DFT results

According to rMS-RPBEl, Co₆NiTa₂V₂ [P3m1, trigonal] (-4.5% biaxial strain in the (0001) plane, other dimensions held) has a calculated energy gap of 0.00 eV.